First-principles data

[r²SCAN+rVV10] two-dimensional SnTe monolayer with the SnS-type lattice, at +2% strain along the armchair axis with the other axis held, in a form with the polar displacement turned along the zigzag axis, on the polar form's lattice (remark: not checked against measurements): E − E_polar = 31.15 meV per 4-atom cell